Within harmonic transition-state theory on rev-vdW-DF2, the reaction AlH3(N(CH3)3)* → AlH2(N(CH3)3)* + H* on Al-terminated θ-CuAl2(001) precovered with 2.2 Me-amd per nm² (1.83 nm² cell, Me-amd: N,N'-dimethylacetamidinate) (remark: this method missed its lab check on clean surfaces' barriers; the layer has a lower arrangement that the search missed; the layer rearranges into a higher form than its reference, and a lower one may exist; may be too fast, as any rise to the separated fragments isn't counted) is found to have a log10 of the forward rate constant in s⁻¹ at 200 °C of 5.1, a log10 of the forward rate constant in s⁻¹ at 300 °C of 6.6, a log10 of the forward rate constant in s⁻¹ at 400 °C of 7.7 and a base-10 logarithm of the reaction probability per incident gas molecule at 300 °C, if not blocked by the layer of -1.6. Within harmonic transition-state theory on rev-vdW-DF2, the reaction AlH(CH3)Cl* → Al(CH3)Cl* + H* on Al/Ru-terminated RuAl(110) (remark: this method missed its lab check on barriers) is found to have a log10 of the forward rate constant in s⁻¹ at 200 °C of 12.9, a log10 of the forward rate constant in s⁻¹ at 300 °C of 13.0, a log10 of the forward rate constant in s⁻¹ at 400 °C of 13.1, a common logarithm of the rate constant of the back reaction in s⁻¹ per site, at 300 °C and unit coverages of 13.1 and a common logarithm of the reaction probability per molecule striking the surface from the gas at 300 °C of 0.0. the reaction Ni(Me-amd)2* → Ni(CH3NC(CH3)NCH2)(Me-amd)* + H* on Al/Ni-terminated NiAl(110) precovered with 2.4 Me-amd per nm² (1.64 nm² cell, Me-amd: N,N'-dimethylacetamidinate) was studied in harmonic transition-state theory on RPBE//rev-vdW-DF2 (remark: an adsorbed state may be short-lived; may be too fast, as any rise to the separated fragments isn't counted; the reactant is unbound in this method, so this means little), where its log10 of the forward rate constant in s⁻¹ at 200 °C equals -0.9, its log10 of the forward rate constant in s⁻¹ at 300 °C equals 1.4 and its log10 of the forward rate constant in s⁻¹ at 400 °C equals 3.1. the reaction Co(tmeda)Cl2* → Co(tmeda)Cl* + Cl* on Si-terminated CoSi2(111) precovered with 5.4 CH3 per nm² (1.49 nm² cell, tmeda: tetramethylethylenediamine) was studied in harmonic transition-state theory on RPBE//rev-vdW-DF2 (remark: the surface itself rearranges; the barrier may be too low, as DFT didn't follow the whole path; may be too fast, as any rise to the separated fragments isn't counted), where its log10 of the forward rate constant in s⁻¹ at 200 °C equals 13.0, its log10 of the forward rate constant in s⁻¹ at 300 °C equals 13.1 and its log10 of the forward rate constant in s⁻¹ at 400 °C equals 13.1. Within harmonic transition-state theory on RPBE//rev-vdW-DF2, Cl loss from Si2Cl6* to form SiCl2SiCl3* and Cl* on the Si-terminated (111) facet of C54-type TiSi2 already bearing 13.2 F adatoms per nm² (1.36 nm² cell) (remark: the surface itself rearranges; the layer rearranges into a lower form than its reference; the layer has a lower arrangement that the search missed; counts from the reactant's rearranged layer; the top may be too high, as its layer is in a higher form than the reactant's; the search may have missed a lower arrangement of the layer; may include a further rebuilding of the surface; the layer is metastable; the barrier may be too low, as DFT didn't follow the whole path; may be too fast, as any rise to the separated fragments isn't counted; the reactant is unbound in this method, so this means little) is found to have a log10 of the forward rate constant in s⁻¹ at 200 °C of -3.1, a log10 of the forward rate constant in s⁻¹ at 300 °C of -0.3 and a log10 of the forward rate constant in s⁻¹ at 400 °C of 1.7. Within harmonic transition-state theory on r²SCAN+rVV10//rev-vdW-DF2, the formation of OH* and H* from H2O* on the Mo(321) slab with Cp preadsorbed at a surface density of 2.4 nm⁻² (1.67 nm² cell) (remark: the same calculation in rev-vdW-DF2 missed its lab check on clean surfaces' barriers; the layer has a lower arrangement that the search missed) is found to have a log10 of the forward rate constant in s⁻¹ at 200 °C of 10.2, a log10 of the forward rate constant in s⁻¹ at 300 °C of 10.7 and a log10 of the forward rate constant in s⁻¹ at 400 °C of 11.1. Within harmonic transition-state theory on optB88-vdW//rev-vdW-DF2, the surface reaction CCCHCHO_ads → CHCHCC_ads + O_ads on single-crystal Rh(100) (remark: the same calculation in rev-vdW-DF2 missed its lab check on barriers) is found to have a log10 of the forward rate constant in s⁻¹ at 200 °C of 0.7, a log10 of the forward rate constant in s⁻¹ at 300 °C of 2.8, a log10 of the forward rate constant in s⁻¹ at 400 °C of 4.3 and a common logarithm of the rate constant of the back reaction in s⁻¹ per site, at 300 °C and unit coverages of 0.9. the dissociation of Hf(CH3)* into Hf(CH2)* and H* on the Si-terminated HfSi(210) surface (lattice parameters b < c < a) was studied in harmonic transition-state theory on optB88-vdW//rev-vdW-DF2 (remark: the same calculation in rev-vdW-DF2 missed its lab check on barriers), where its log10 of the forward rate constant in s⁻¹ at 200 °C equals 3.1, its log10 of the forward rate constant in s⁻¹ at 300 °C equals 4.8, its log10 of the forward rate constant in s⁻¹ at 400 °C equals 6.0 and its common logarithm of the rate constant of the back reaction in s⁻¹ per site, at 300 °C and unit coverages equals 7.9. Within harmonic transition-state theory on r²SCAN+rVV10//rev-vdW-DF2, AlFI2_ads → AlFI_ads + I_ads on aluminum-terminated Ni2Al3(10-11) (remark: the same calculation in rev-vdW-DF2 missed its lab check on barriers) is found to have a log10 of the forward rate constant in s⁻¹ at 200 °C of 9.4, a log10 of the forward rate constant in s⁻¹ at 300 °C of 9.9, a log10 of the forward rate constant in s⁻¹ at 400 °C of 10.2, a common logarithm of the rate constant of the back reaction in s⁻¹ per site, at 300 °C and unit coverages of 9.6 and a common logarithm of the reaction probability per molecule striking the surface from the gas at 300 °C of 0.0. the reaction Ir(C2H4)2(acac)* + O* → Ir(C2H4)2* + CH3C(O)2CHC(CH3)O* on Ir(100) (acac: acetylacetonate) was studied in harmonic transition-state theory on RPBE//rev-vdW-DF2 (remark: the path may rise further; only an estimate, as no saddle converged), where its log10 k_fwd (s⁻¹ per site, unit coverages) at 200 °C equals 2.2, its log10 k_fwd (s⁻¹ per site, unit coverages) at 300 °C equals 4.2 and its log10 k_fwd (s⁻¹ per site, unit coverages) at 400 °C equals 5.6. Within harmonic transition-state theory on RPBE//rev-vdW-DF2, the reaction SiI3OC(CH3)(CHC(CH3)(O))* → acac* + SiI3* on Ni/Si-terminated NiSi(010) (axes b < a < c) (acac: acetylacetonate) (remark: a lower, chelated state may have been missed; it probably has a faster way to split; may include a sideways shift of the top layer, which this method favours; only an estimate, as no saddle converged) is found to have a log10 of the forward rate constant in s⁻¹ at 200 °C of 13.0, a log10 of the forward rate constant in s⁻¹ at 300 °C of 13.1 and a log10 of the forward rate constant in s⁻¹ at 400 °C of 13.1. Within harmonic transition-state theory on RPBE//rev-vdW-DF2, the reaction Al(N(CH3)2)2I* → Al(N(CH3)2)I* + N(CH3)2* on Al-terminated D023-ZrAl3(110) is found to have a log10 of the forward rate constant in s⁻¹ at 200 °C of 7.4, a log10 of the forward rate constant in s⁻¹ at 300 °C of 8.5, a log10 of the forward rate constant in s⁻¹ at 400 °C of 9.2, a common logarithm of the rate constant of the back reaction in s⁻¹ per site, at 300 °C and unit coverages of 2.5 and a common logarithm of the reaction probability per molecule striking the surface from the gas at 300 °C of -0.1. the reaction Mo((CH3)3CN)2(N(CH3)2)2* + H* → Mo((CH3)3CN)2(N(CH3)2)* + HN(CH3)2* on Si-terminated tetragonal MoSi2(112) precovered with 4.8 H per nm² (1.65 nm² cell) was studied in harmonic transition-state theory on r²SCAN+rVV10//rev-vdW-DF2 (remark: the same calculation in rev-vdW-DF2 missed its lab check on clean surfaces' barriers; the surface itself rearranges; may be too fast, as any rise to the separated fragments isn't counted), where its log10 k_fwd (s⁻¹ per site, unit coverages) at 200 °C equals 1.9, its log10 k_fwd (s⁻¹ per site, unit coverages) at 300 °C equals 4.1 and its log10 k_fwd (s⁻¹ per site, unit coverages) at 400 °C equals 5.6. Within harmonic transition-state theory on r²SCAN+rVV10//rev-vdW-DF2, Si3H8(ads) → SiH3SiH2(ads) + SiH3(ads) on the Si-terminated (10-12) surface of TaSi2 at a CH3 precoverage of 7.9 nm⁻² (1.53 nm² cell) (remark: the same calculation in rev-vdW-DF2 missed its lab check on clean surfaces' barriers; the surface itself rearranges; the layer rearranges into a lower form than its reference; an adsorbed state may be short-lived; it may split as it lands; the layer has a lower arrangement that the search missed; counts from the reactant's rearranged layer; the top may be too high, as its layer is in a higher form than the reactant's; further bonds break past the saddle) is found to have a log10 of the forward rate constant in s⁻¹ at 200 °C of -1.1, a log10 of the forward rate constant in s⁻¹ at 300 °C of 0.8 and a log10 of the forward rate constant in s⁻¹ at 400 °C of 2.2. Within harmonic transition-state theory on rev-vdW-DF2, the reaction HCHO* → CH2* + O* on Ru(0001) precovered with 2.0 CH2CHCHCH2 per nm² (1.02 nm² cell) (remark: this method missed its lab check on clean surfaces' barriers) is found to have a log10 of the forward rate constant in s⁻¹ at 200 °C of 3.1, a log10 of the forward rate constant in s⁻¹ at 300 °C of 4.9, a log10 of the forward rate constant in s⁻¹ at 400 °C of 6.2 and a common logarithm of the rate constant of the back reaction in s⁻¹ per site, at 300 °C and unit coverages of -3.4. the reaction Al(C2H5)3* → Al(C2H5)2* + C2H5* on Al-terminated γ-TiAl(110) precovered with 3.7 N(CH3)2 per nm² (1.37 nm² cell) was studied in harmonic transition-state theory on RPBE//rev-vdW-DF2 (remark: it may split as it lands; the barrier may be far too high, as the path may not begin at the reactant's lowest pose; the layer rearranges into a higher form than its reference, and a lower one may exist; getting through the layer probably has a higher barrier; may be too fast, as any rise to the separated fragments isn't counted; the reactant is unbound in this method, so this means little), where its log10 of the forward rate constant in s⁻¹ at 200 °C equals -7.4, its log10 of the forward rate constant in s⁻¹ at 300 °C equals -4.2 and its log10 of the forward rate constant in s⁻¹ at 400 °C equals -2.0. Within harmonic transition-state theory on rev-vdW-DF2, the reaction HCN* → CN* + H* on Al/Ir-terminated IrAl(110) precovered with 15.6 Al per nm² (1.02 nm² cell) (remark: this method missed its lab check on clean surfaces' barriers) is found to have a log10 of the forward rate constant in s⁻¹ at 200 °C of -5.0, a log10 of the forward rate constant in s⁻¹ at 300 °C of -1.8, a log10 of the forward rate constant in s⁻¹ at 400 °C of 0.4 and a common logarithm of the reaction probability per molecule striking the surface from the gas at 300 °C of -4.2. the reaction Zr(CH3O)(CH3)* → Zr(CH3O)* + CH3* on Si-terminated ZrSi2(021) (axes c < a < b) was studied in harmonic transition-state theory on RPBE//rev-vdW-DF2, where its log10 of the forward rate constant in s⁻¹ at 200 °C equals 10.8, its log10 of the forward rate constant in s⁻¹ at 300 °C equals 11.2, its log10 of the forward rate constant in s⁻¹ at 400 °C equals 11.4 and its common logarithm of the rate constant of the back reaction in s⁻¹ per site, at 300 °C and unit coverages equals 4.0. the reaction Al(Me-amd)Cl* → AlCl* + Me-amd* on Al/Cu-terminated η2-CuAl(001) (axes b < c < a) (Me-amd: N,N'-dimethylacetamidinate) was studied in harmonic transition-state theory on rev-vdW-DF2 (remark: this method missed its lab check on barriers; the saddle has no imaginary mode on a rigid slab), where its log10 of the forward rate constant in s⁻¹ at 200 °C equals 3.1, its log10 of the forward rate constant in s⁻¹ at 300 °C equals 5.0, its log10 of the forward rate constant in s⁻¹ at 400 °C equals 6.3 and its common logarithm of the rate constant of the back reaction in s⁻¹ per site, at 300 °C and unit coverages equals 8.0. Within harmonic transition-state theory on rev-vdW-DF2, the reaction Ti(N(CH3)2)3(Cp)* + H* → Ti(N(CH3)2)3* + CpH* on N/Ti-terminated TiN(100) (remark: this method missed its lab check on barriers; the path may rise further; a lower path, on which other bonds change too, may exist; only an estimate, as no saddle converged) is found to have a log10 k_fwd (s⁻¹ per site, unit coverages) at 200 °C of -4.4, a log10 k_fwd (s⁻¹ per site, unit coverages) at 300 °C of -0.7 and a log10 k_fwd (s⁻¹ per site, unit coverages) at 400 °C of 1.9. Within harmonic transition-state theory on r²SCAN+rVV10//rev-vdW-DF2, Al(CH3)3* → Al(CH3)2* + CH3* on Br-precovered, Al-terminated Al3Ta(110) (7.2 Br/nm²) (1.4 nm² cell) (remark: the same calculation in rev-vdW-DF2 missed its lab check on clean surfaces' barriers; the surface itself rearranges; the layer rearranges into a lower form than its reference; the layer has a lower arrangement that the search missed; counts from the reactant's rearranged layer; may include a further rebuilding of the surface) is found to have a log10 of the forward rate constant in s⁻¹ at 200 °C of 5.3, a log10 of the forward rate constant in s⁻¹ at 300 °C of 6.3 and a log10 of the forward rate constant in s⁻¹ at 400 °C of 7.1. the reaction cyclo[C(CH3)N(CH3)SiN(CH3)]* → SiN(C(CH3)(NCH3))(CH3)* on Ni(111) was studied in harmonic transition-state theory on RPBE//rev-vdW-DF2, where its log10 of the forward rate constant in s⁻¹ at 200 °C equals 8.3, its log10 of the forward rate constant in s⁻¹ at 300 °C equals 9.1, its log10 of the forward rate constant in s⁻¹ at 400 °C equals 9.7 and its log10(k_rev/s⁻¹) at 300 °C equals -0.3. Within harmonic transition-state theory on RPBE//rev-vdW-DF2, the reaction CO* → C* + O* on Si-terminated NiSi2(111) precovered with 7.8 CO per nm² (1.15 nm² cell) (remark: the surface itself rearranges; an adsorbed state may be short-lived; the layer has a lower arrangement that the search missed; the layer is metastable; the reactant is unbound in this method, so this means little) is found to have a log10 of the forward rate constant in s⁻¹ at 200 °C of -0.6, a log10 of the forward rate constant in s⁻¹ at 300 °C of 1.9 and a log10 of the forward rate constant in s⁻¹ at 400 °C of 3.6. Within harmonic transition-state theory on r²SCAN+rVV10//rev-vdW-DF2, the reaction Al(C2H5)3* → Al(C2H5)2* + C2H5* on Al/Sc-terminated Al3Sc(111) precovered with 2.5 Me-amd per nm² (2.03 nm² cell, Me-amd: N,N'-dimethylacetamidinate) (remark: the same calculation in rev-vdW-DF2 missed its lab check on clean surfaces' barriers; the layer rearranges into a higher form than its reference, and a lower one may exist; may be too fast, as any rise to the separated fragments isn't counted) is found to have a log10 of the forward rate constant in s⁻¹ at 200 °C of 4.7, a log10 of the forward rate constant in s⁻¹ at 300 °C of 6.2, a log10 of the forward rate constant in s⁻¹ at 400 °C of 7.2 and a base-10 logarithm of the reaction probability per incident gas molecule at 300 °C, if not blocked by the layer of -7.0.